M06-SX predicts that Cs2SnBr2Cl2I2 (Fmmm) (remark: doubtful) has a hole eff. mass (directional harmonic avg.) of 1.014 m_e.
TASK predicts that Tl2HgSiTe4 (I-42m) has a hole eff. mass (directional harmonic avg.) of 0.483 m_e.